Si [Fd-3m, no. 227], ordered alloy formed by replacing 1 out of every 16 Si atoms with As, cell formula Si15As, SG F-43m, charge 0, shear plane (111), shear direction [11-2], other σ_ij = 0; DFT-r2SCAN; change in volume when sheared to 21% strain -1.5 %; change in volume when sheared to 24.5% strain -2.0 %; change in volume when sheared to 28% strain -2.7 %; change in volume when sheared to 31.5% strain -3.5 %; change in volume when sheared to 35% strain -4.3 %; change in volume when sheared to 36.7% strain -4.8 %
AlN [P6_3mc, no. 186], ordered alloy formed by replacing 1 out of every 6 Al atoms with Sc, wurtzite, charge-neutral Al5ScN6 supercell, space group P31m, uniaxial tension along [0001], other stress components relaxed; DFT-r2SCAN; volumetric strain at a tensile strain of 15% 10.1 %; volumetric strain at a tensile strain of 16% 11.0 %; volumetric strain at a tensile strain of 17.5% 12.5 %